Computed values

FeRh2Se4 in C2/m, no. 12 was studied in r2SCAN+rVV10, where its net magnetic moment μ equals 0.00 μB per atom.